Simulation summary

[AM05] cubic GaCoRuTa in F-43m: magnetic moment = 0.23 μB per atom
[vdW-DF] CuMnS2 in P63/mmc: magnetic moment = 0.51 μB per atom